Simulation summary

## diamond cubic elemental silicon, Os$_\text{i}$ center, charge -1, spin 1/2, about D2d symmetry, nucleus: Os with 10 Si at 2.46 to 2.71 Å, part of the defect and with the most spin
HSE results
remark: transition-metal guests' couplings missed their lab check; much of the isotropic part may be the PAW potential's error; the PAW potential made test molecules' isotropic parts too large; the orbital term is left out, and may be large; the isotropic part lacks core polarization; in a test radical the isotropic part was over 25% off the all-electron value
osmium-189 hyperfine tensor eigenvalue closest to zero: -118 MHz
principal ¹⁸⁹Os hyperfine coupling constant (second largest in magnitude): -118 MHz
largest-magnitude principal value of the ¹⁸⁹Os hyperfine tensor: -206 MHz